{"formula": "bare Ru(0001)", "case": "reaction CCTBA → C12H9Co2O6* + H* (by C-H scission; CCTBA = dicobalt hexacarbonyl tert-butylacetylene) at a full inhibitor layer of aniline (bound by aniline → C6H6N* + ½ H2; 1.9 per nm²), less one molecule per cell,, 1.57 nm² cell", "xc": "rev-vdW-DF2//r²SCAN+rVV10", "remark": "not checked against measurements", "ETS − E(separated reactants) [eV]": -6.44, "activation energy from the adsorbed state [eV]": 0.11, "shift of the transition-state energy by the inhibitor, inhibited less uninhibited surface, each at its best site [eV]": -0.32, "reaction energy from the separated reactants to the adsorbed products [eV]": -7.11}
{"formula": "bare W(110) slab", "case": "reaction SiH3(NiPr2) → SiH3* + NiPr2* (SiH3(NiPr2) = (diisopropylamino)silane) at a full inhibitor layer of butanethiol (bound by BuSH → C4H9S* + ½ H2; 6.1 per nm²), 1.48 nm² periodic slab model", "xc": "r²SCAN+rVV10", "remark": "not checked against measurements; from a constrained structure, not a true saddle; the inhibitors move aside, over an unknown barrier", "ETS − E(separated reactants) [eV]": 6.45, "activation energy from the adsorbed state [eV]": 6.82, "shift of the transition-state energy by the inhibitor, inhibited less uninhibited surface, each at its best site [eV]": 9.59}
{"formula": "wurtzite CoO(0001) with 5.7 bridging OH per nm² (a model of cobalt's native oxide)", "case": "reaction O-H* + Ru(tmm)(CO)3 → O-Ru(CO)3(tmm·H)* (Ru(tmm)(CO)3 = tricarbonyl(trimethylenemethane)ruthenium) at a full inhibitor layer of aniline (bound by aniline + OH* → C6H6N* + H2O; 3.6 per nm²), 1.40 nm² cell", "xc": "rev-vdW-DF2//r²SCAN+rVV10", "remark": "not checked against measurements; from a constrained structure, not a true saddle; the true top may be higher; this method nearly closes the oxide's gap", "ETS − E(separated reactants) [eV]": 2.24, "activation energy from the adsorbed state [eV]": 2.80, "shift of the transition-state energy by the inhibitor, inhibited less uninhibited surface, each at its best site [eV]": 1.79}
{"formula": "a-HfO2 with a surface OH coverage of 6.7 per nm²", "case": "reaction Hf(NMe2)4 → HfC8H24N4(H)* (in which the surface's O-H bond parts, with what it took from the surface in brackets; Hf(NMe2)4 = tetrakis(dimethylamido)hafnium) at a full inhibitor layer of 1-hexyne (bound by BuCCH + OH* → C6H9* + H2O; 5.0 per nm²), 1.19 nm² periodic slab model", "xc": "ωB97M-V//r²SCAN+rVV10", "remark": "not checked against measurements; a higher saddle may lie on the way; an unconfirmed saddle; one patch of a glass that a learned potential made; the inhibitors move aside, over an unknown barrier", "ETS − E(separated reactants) [eV]": 1.58, "activation energy from the adsorbed state [eV]": 2.46}
{"formula": "bare Cu(111) slab", "case": "reaction Al(iBu)3 → Al(iBu)2* + iBu* (Al(iBu)3 = triisobutylaluminium) at a full inhibitor layer of aniline (bound by aniline → C6H6N* + ½ H2; 5.4 per nm²), less one molecule per cell,, 1.48 nm² periodic slab model", "xc": "r²SCAN+rVV10", "remark": "not checked against measurements; a surface atom is drawn up, over an unknown barrier; from a constrained structure, not a true saddle", "ETS − E(separated reactants) [eV]": 1.91, "activation energy from the adsorbed state [eV]": 2.57, "shift of the transition-state energy by the inhibitor, inhibited less uninhibited surface, each at its best site [eV]": 3.56}
{"formula": "a-Al2O3 with a surface OH coverage of 7.2 per nm²", "case": "reaction [C2H3O2]* + MoO2(acac)2 → acac* + [C2H3O2]MoO2(acac)* (MoO2(acac)2 = bis(acetylacetonato)dioxomolybdenum) at a full inhibitor layer of acetic acid (bound by AcOH + OH* → C2H3O2* + H2O; 5.4 per nm²), 1.11 nm² periodic slab model", "xc": "ωB97M-V//r²SCAN+rVV10", "remark": "not checked against measurements; a higher saddle may lie on the way; from a constrained structure, not a true saddle; one patch of a glass that a learned potential made; the reference layer relaxed to a lower form; the slab has a lower form", "ETS − E(separated reactants) [eV]": 1.69}
{"formula": "a-Si3N4 with 4.3 NH2/nm² and 4.3 NH/nm²", "case": "reaction Mo(CO)6 → Mo(CO)5* + CO at a full inhibitor layer of octylphosphonic acid (bound by OctPO3H2 + NH2* → PC8H18O3* + NH3; 4.3 per nm²), less one molecule per cell,, 1.16 nm² periodic slab model", "xc": "ωB97M-V//r²SCAN+rVV10", "remark": "not checked against measurements; a structure isn't fully relaxed; from a constrained structure, not a true saddle; its edge-sharing tetrahedra may be unusually reactive; one patch of a glass that a learned potential made; the reference layer relaxed to a lower form; the slab has a lower form", "ETS − E(separated reactants) [eV]": 5.46, "activation energy from the adsorbed state [eV]": 6.00, "shift of the transition-state energy by the inhibitor, inhibited less uninhibited surface, each at its best site [eV]": 4.89}
{"formula": "amorphous MoO3 with 4.1 OH/nm² (model of the native oxide on Mo)", "case": "reaction RuCp2 → C10H9Ru* + H* (by C-H scission, and then H2O leaves to the gas, taking the surface's OH with it; RuCp2 = bis(cyclopentadienyl)ruthenium), 1.46 nm² periodic slab model", "xc": "optB88-vdW//r²SCAN+rVV10", "remark": "r2SCAN+rVV10 missed its lab check on barriers; a lower path may exist; a spin crossing wasn't calculated; a structure isn't fully relaxed; from a constrained structure, not a true saddle; its electronic state is in doubt; one patch of a glass that a learned potential made; the path was followed in a higher electronic state", "ETS − E(separated reactants) [eV]": 0.24}